Simulation summary

We ran DFT-r2SCAN on Y2Mn3RuSi4 (P-4m2) and found that its Mn–Si nearest-neighbor distance is 2.40 Å, its Ru–Si nearest-neighbor distance is 2.40 Å, its shortest Si–Si distance is 2.42 Å and its Y–Si nearest-neighbor distance is 3.07 Å.
When johachidolite (CaAlB3O7) is calculated with DFT-r2SCAN, the B–O nearest-neighbor distance is 1.39 Å, the Al–O nearest-neighbor distance is 1.82 Å and the Ca–O nearest-neighbor distance is 2.45 Å.